Simulation summary

- orthorhombic molybdenum mononitride (Pnma, orthorhombic), tantalum hopping between interstitial positions, lattice constants b < c < a: r2SCAN Q_B(Ta, TS) from Bader charge analysis 1.55 e, m_Ta at the TS 0 Bohr magnetons, saddle-point relaxation volume 24.5 Å3, shortest Ta-N interatomic distance at the saddle point 1.95 Å, shortest Ta-Mo interatomic distance at the saddle point 2.50 Å
- Si-N hydrolysis step in acidic wet etching of SiCN (modeled by the SiF3-N(CH3)2 cluster) with aqueous H3O⁺, plus 3 explicit H2O, etchant conc. 1 M, proceeding associatively: ωB97M-V/C-PCM//B3LYP-D4 (remark: this method missed its lab check) ΔG of the reactant complex vs. separated reactants (25 °C) 45.2 kJ mol⁻¹, activation free energy ΔG‡ from the isolated reactants to TS1 at 25 °C (H transfer with formation of the Si-O bond) 45.9 kJ mol⁻¹, ΔG_IM relative to the sum of the isolated reactants (adduct intermediate, T = 25 °C) -23.5 kJ mol⁻¹, free-energy change from the separated reactants to the second transition state (Si–N bond scission accompanied by hydrogen transfer) at 25 °C 18.9 kJ mol⁻¹, Gibbs free energy change from the separated reactants to the product complex at 25 °C -87.6 kJ mol⁻¹
- β-silicon carbide, point defect W_Si, 3C polytype, charge +1, spin 1/2, about D2d symmetry, nucleus: Si with 4 C at 1.87 to 1.90 Å, 3.13 Å from the atom with the most spin, mean of 8 alike: HSE06 (remark: the isotropic part lacks core polarization) ²⁹Si A-tensor principal component of least magnitude -41.8 MHz, intermediate-magnitude principal value of the ²⁹Si hyperfine tensor -42.1 MHz, ²⁹Si principal hyperfine coupling constant of largest magnitude -50.9 MHz
- hydroxylated m-HfO2(-111) surface with terminal OH, bridging OH and H2O coverages of 2.3, 2.3 and 2.3 nm⁻², surface O atom (bonded to 3 Hf, and to Mo of the adsorbate; 1.4 Å below the adsorbate-free surface's top heavy atom) beside intact adsorbed MoF6, adsorbed at a surface density of 0.76 × 10¹⁴ per cm²: r2SCAN on r2SCAN+rVV10 geometries (remark: a bond of the surface opens) ground-state Bader charge of O -1.15 e, Bader charge of O with the core hole (hole charge included) -0.76 e
- thermal ALD of HfN on Hf/N-terminated HfN(100) from Hf(N(CH3)2)3Cp, then H2, then NH3, doses: 10 Pa for 2 s then 100 Pa for 10 s then 100 Pa for 10 s, with 5 s purges: a mean-field microkinetic model on RPBE//rev-vdW-DF2 (worse than guessing on published processes) (remark: this model missed its lab check; the model lacks some of a nitride's states, so a lack of growth may be false; growth from the precursor alone may be false; the model has no sink for the precursor's carbon, so any that stays limits growth; saturation is unsure, as dense layers rebuild the surface; no growth of HfN; that may be false, as this functional puts deposition too far uphill) net per-cycle Hf growth at 400 °C 0.00 atoms/nm², net per-cycle N growth at 400 °C 0.00 atoms/nm²
- cubic BAs (F-43m), Zr on B's site, charge +1, Zr relaxed off the site: PBEsol (partly with r2SCAN force constants) + T-matrix (remark: not checked against measurements; from a small supercell, whose images affect the defect strongly) lowest resonant phonon-scattering frequency, sharp or broad, from the scattering phase shifts 3.1 THz
- α-Ga2O3:Ge (R-3c) with Ge_Ga on 6.25% of Ga sites, 2.6×10²¹ cm⁻³, neutral dopants in a periodic supercell, undoped r2SCAN lattice parameters, without SOC: LAK on r2SCAN geometries (remark: not checked against measurements) number of free electrons per dopant atom 1
- H-covered GaP(001), 2×2 reconstructed, neutral O atom on P's site, each dimer carrying one hydrogen atom, supercell area 1.18 nm²: r2SCAN+rVV10 mean O–host bond length at a layer-9 site 1.98 Å
- gaseous Cr(CO)4(NCMe), name: (acetonitrile)tetracarbonylchromium: G0W0@ωB97X-D3(BJ)//ωB97X-D3(BJ) (remark: not checked against measurements) ionization energy of occupied level 1, counted from the highest, degenerate levels grouped 6.9 eV, ionization energy of occupied level 2, counted from the highest, degenerate levels grouped 7.1 eV, ionization energy of occupied level 3, counted from the highest, degenerate levels grouped 13.0 eV, ionization energy of occupied level 4, counted from the highest, degenerate levels grouped 13.1 eV, ionization energy of occupied level 5, counted from the highest, degenerate levels grouped 13.5 eV, ionization energy of occupied level 6, counted from the highest, degenerate levels grouped 13.6 eV
- amorphous 2:3:1 indium-gallium-zinc oxide, Ga atom (with a share of the trapped electrons; neighbours O at 1.93, 1.95 and 1.99 Å; nearest metal Zn at 2.51 Å; 1.77 Å from the defect) at an O vacancy with one H 3.9 Å away (charge -1; as H on metal; the missing O was bonded to 1 In, 2 Ga and 1 Zn; the metals nearest to the vacant site are Zn at 1.5 Å, Ga at 1.8 Å, Ga at 2.1 Å, Zn at 2.6 Å and In at 3.6 Å): r2SCAN (remark: a learned potential made the glass; metals trap two of the electrons, and in HSE06 such forms are almost never as stable as charge +1) gain ΔN_s in sphere-integrated s-state occupation, referenced to the same atom in the defect-free system 0.21
- CaTiO3 (perovskite, 8 f.u. cell, 4 Na in place of Ca, 4 Ta in place of Ti), space group P1, single quasi-random configuration, relaxed stress-free cell, referred to pseudocubic axes a ≤ b ≤ c: PBEsol (remark: not checked against measurements; the perovskite cell's tilts and polarity may come from its cation order) average M–X–M angle between connected octahedra 155.2 °, max. cell-angle deviation from 90° 1.0 °
- single Mg adatom on uncoated GaAs(110): transition-state theory on PBEsol with r2SCAN+rVV10's prefactor (remark: the same calculation in r2SCAN+rVV10 missed its lab check on barriers; the prefactor is assumed, and may be tenfold off) site-to-site jump frequency per path along the easiest direction at 25 °C 26 s⁻¹, site-to-site jump frequency per path along the easiest direction at 100 °C 4900 s⁻¹, site-to-site jump frequency per path along the easiest direction at 250 °C 1.9e+06 s⁻¹, site-to-site jump frequency per path along the easiest direction at 400 °C 5.1e+07 s⁻¹
- Sc diffusion along the (11-21)[1-100] symmetric tilt grain boundary in hcp Ru: PBEsol (remark: the same calculation in r2SCAN missed its lab check) activation energy Q for diffusion parallel to [1-100], incl. any defect formation 3.47 eV, activation energy Q for diffusion parallel to [11-2-6], incl. any defect formation 3.47 eV, activation energy in the easiest direction minus the bulk value -1.61 eV, activation energy in the easiest direction minus the bulk value, plus the segregation energy -2.22 eV
- aqueous conversion of [Cr(C2H5O7P2)(H2O)4] (octahedral, quartet, ligand bound by 2 phosphoryl O, protonated at alcohol O and phosphoryl O) to [Cr(C2H6O7P2)(OH)(H2O)3] (octahedral, quartet, ligand bound by 2 phosphoryl O, protonated at alcohol O and phosphoryl O ×2), balanced by liquid water; ligand, in any protonation state: 1-hydroxyethane-1,1-diphosphonate: r2SCAN-D4/SMD//B3LYP-D4 with no outer waters (remark: not checked against measurements) standard Gibbs free energy change at 25 °C -0.4 kJ mol⁻¹
- solid Bi(C15H39N4Si3) (C15H39N4Si3 has SMILES C[Si](C)(C)[N-]CCN(CC[N-][Si](C)(C)C)CC[N-][Si](C)(C)C), 2 formula units per primitive cell of the R-3 molecular crystal: r2SCAN-D4//rev-vdW-DF2 (remark: the same calculation in rev-vdW-DF2 missed its lab check on differences between like compounds; melting and decomposition are ignored; this method overstates metal-organics' vapor pressures, on average over tenfold) log10 of the vapor pressure in Pa at 25 °C -2.5, log10 of the vapor pressure in Pa at 100 °C 1.8, log10 of the vapor pressure in Pa at 150 °C 3.8, log10 of the vapor pressure in Pa at 200 °C 5.3, sublimation temperature at 1 Torr vapor pressure 381 K
- near-surface diffusion of F away from the bulk in Si/Ti-terminated Ti5Si3(0001), 2.1 × 10¹⁴ F atoms/cm², migration from the most favorable site 2.15–4.3 Å deep to the most favorable one no deeper than 2.15 Å: r2SCAN+rVV10 on rescaled rev-vdW-DF2 geometries (remark: not checked against measurements; the slab may have a lower magnetic state) overall activation energy (no ZPE) 2.05 eV
- rutile germania (P42/mnm, tetragonal), point defect Se_O: r2SCAN (remark: this charge state isn't settled) μ_Se in the PAW sphere at defect charge state q = +1 0.48 Bohr magnetons
- wurtzite gallium(III) nitride, Mn_Ga–Ge_Ga pair, charge 0, spin 5/2, about C1 symmetry, nucleus: Ga with 4 N at 1.91 to 1.96 Å, 3.18 Å from the atom with the most spin, the lower in isotropic coupling's size of 2 such: HSE06 (remark: the isotropic part lacks core polarization) principal value of A(⁶⁹Ga) closest to zero 7.46 MHz, gallium-69 hyperfine parameter along the principal axis of second-strongest coupling 8.17 MHz, largest-magnitude principal value of the ⁶⁹Ga hyperfine tensor 9.72 MHz
- near-interface N_O plus H in an a-Al2O3/a-InGaZnO4 stack, within non-crystalline InGaZnO4, 6.5 Å from interface no. 1: HSE06 (remark: one site in one model; one charge is only metastable; the glass itself may hold the carrier; the passivant doesn't stay bonded at the defect; includes a wider rearrangement of the stack; this method missed its lab check) ε(+2/+1) − E_VBM, a-InGaZnO4 2.92 eV
- heavily doped AlSb (F-43m) with 3.12% substitution of Sb by Se ([Se] = 5.4×10²⁰ cm⁻³), neutral dopant repeated periodically, cell clamped at the dopant-free r2SCAN+rVV10 lattice, SO coupling ignored: HSE06 on r2SCAN geometries (remark: not checked against measurements; its carriers are neither clearly free nor bound) ΔE_VBM (doped minus undoped, host cores aligned) -0.056 eV, VBM spectral weight 97 %, proportion of the VBM wavefunction residing on Se 0.8 %
- the reaction Rh(Me-amd)(CO)2* → Rh(CO)2* + Me-amd* on Rh(111) precovered with 23.5 B per nm², 1.57 nm² cell, Me-amd: N,N'-dimethylacetamidinate: harmonic transition-state theory on rev-vdW-DF2 (remark: this method missed its lab check on clean surfaces' barriers; the layer has a lower arrangement that the search missed; the surface itself rearranges; the search may have missed a lower arrangement of the layer; DFT didn't follow the whole path; may be too fast, as any rise to the separated fragments isn't counted) log₁₀ of the surface reaction probability per collision from the gas phase at 300 °C 0.0
- HCHO adsorbed on Br-precovered Mo(110) with 6.2 Br atoms per nm², simulation cell of 1.12 nm² in the surface plane: RPBE//rev-vdW-DF2 (remark: the same calculation in rev-vdW-DF2 missed its lab check on clean surfaces) adsorption energy (negative values indicate binding) -0.76 eV, E_ads − E_ads(clean surface), positive if weaker 0.81 eV
- α-cristobalite SiO2(101) with 2.4 –OSiMe3 and 2.4 OH per square nanometre, reaction O-H* + AlMe3 → O-AlMe2* + CH4 (first ligand exchange), periodic cell with a 1.63 nm² cross section: transition-state theory on r2SCAN+rVV10 (remark: this method missed its lab check on barriers) base-10 logarithm of the forward reaction rate (s⁻¹ per vacant site) for the gaseous reactant at 1 Torr and 200 °C 3.9, base-10 logarithm of the forward reaction rate (s⁻¹ per vacant site) for the gaseous reactant at 1 Torr and 300 °C 3.0, base-10 logarithm of the forward reaction rate (s⁻¹ per vacant site) for the gaseous reactant at 1 Torr and 400 °C 2.4, base-10 logarithm of the forward reaction rate constant (s⁻¹) from the adsorbed complex at 100 °C 6.0, base-10 logarithm of the forward reaction rate constant (s⁻¹) from the adsorbed complex at 200 °C 7.2, base-10 logarithm of the forward reaction rate constant (s⁻¹) from the adsorbed complex at 300 °C 7.9
- pristine TiC(100), ordered monolayer of the thiol C10H5F17S (R-SH → RS* + ½ H2, R = 1H,1H,2H,2H-perfluorodecyl), molecules packed at 3.06 per nm², 2 to a cell: BEEF-vdW on rev-vdW-DF2 geometries (remark: not checked against measurements) reaction energy per molecule relative to the uncoated surface and gas-phase molecules (negative = favorable) -1.29 eV, surface work function prior to functionalisation 4.65 eV